surface reaction Si<sub>2</sub>H<sub>6</sub>_ad → SiH<sub>3</sub>SiH<sub>2</sub>_ad + H_ad on Si-terminated WSi<sub>2</sub>(112) (tetragonal phase) in the presence of 8.0 coadsorbed Cl per nm², simulation cell of 1.24 nm² in the surface plane by rev-vdW-DF2 (remark: the layer has a lower arrangement that the search missed; the saddle has no imaginary mode on a rigid slab; the surface itself rearranges; may include a further rebuilding of the surface) => breaking Si-H bond distance at the TS 1.80 Å, Bader charge on the adsorbate in the transition state (net) -0.01 e, ΔZPE‡ (forward) -0.01 eV
surface reaction SiH<sub>4</sub>_ad → SiH<sub>3</sub>_ad + H_ad on Si-terminated MoSi<sub>2</sub>(112) (tetragonal phase) in the presence of 6.5 coadsorbed Br per nm², simulation cell of 1.24 nm² in the surface plane by rev-vdW-DF2 (remark: the layer has a lower arrangement that the search missed; the surface itself rearranges; the layer rearranges into a higher form than its reference, and a lower one may exist) => breaking Si-H bond distance at the TS 1.69 Å, imaginary frequency of the transition state (magnitude, rigid slab) 125 cm-1, Bader charge on the adsorbate in the transition state (net) -0.04 e, ΔZPE‡ (forward) -0.03 eV
the reaction SiH3N(CH3)2* → SiH2N(CH3)2* + H* on Si-terminated C54-TiSi2(111) precovered with 4.4 CH3CH(CH3)O per nm², 1.36 nm² cell by rev-vdW-DF2 (remark: the layer has a lower arrangement that the search missed; the surface itself rearranges; counts from the reactant's rearranged layer; the top may be too high, as its layer is in a higher form than the reactant's; the search may have missed a lower arrangement of the layer) => breaking Si-H bond distance at the TS 1.72 Å, imaginary frequency of the transition state (magnitude, rigid slab) 437 cm-1, Bader charge on the adsorbate in the transition state (net) -0.20 e, ΔZPE‡ (forward) -0.07 eV
decomposition of adsorbed Si<sub>3</sub>H<sub>8</sub> to adsorbed SiH<sub>3</sub>SiH<sub>2</sub>SiH<sub>2</sub> and adsorbed H on silicon-terminated Mo<sub>3</sub>Si(110) with 8.9 preadsorbed silicon atoms per square nanometer, simulation cell of 1.35 nm² in the surface plane by rev-vdW-DF2 => breaking Si-H bond distance at the TS 2.03 Å, imaginary frequency of the transition state (magnitude, rigid slab) 88 cm-1, Bader charge on the adsorbate in the transition state (net) -0.14 e, ΔZPE‡ (forward) -0.04 eV